{"compound": "Na2CuCr2O8", "space_group": "P-1", "system": "(011)-oriented surface", "method": "r²SCAN+U+rVV10", "surface energy γ [J/m^2]": 0.38}
{"compound": "LaLu(BO3)2", "space_group": "Pmc21", "system": "(001)-oriented surface", "method": "r²SCAN", "surface energy γ [J/m^2]": 1.12}